aqueous cleavage of the Ge-O bond of Ge(OH)3-OSiH3 (a cluster model of SiGe's oxide) by HO2⁻ (keeping its O-O bond), associative pathway, 3 additional explicit waters, etchant concentration 1 mol/L by ωB97M-V/C-PCM//B3LYP-D4 (remark: this method missed its lab check; the change with temperature is unreliable) -> common logarithm of the transition-state theory (TST) rate per bond per second in 1 molar etchant at 80 °C 5.5